Simulation summary

rock-salt MgO, B_{Mg}-Li_{Mg} associate, charge +1, spin 1/2, about Cs symmetry, nucleus: Mg with 6 O at 2.04 to 2.14 Å, 2.14 Å from the atom with the most spin, mean of 2 alike by HSE06 (remark: HSE06, which gave the structure, may spread the hole too far) -> ²⁵Mg nuclear quadrupole coupling constant 3.45 MHz, ηQ 0.67, integrated spin magnetization in the atom's Voronoi volume -0.006 electrons, s-projected spin magnetization within the atom's PAW sphere -0.001 electrons, p-orbital spin population in the atom's PAW sphere -0.001 electrons, d contribution to the site's PAW-sphere spin magnetisation -0.001 electrons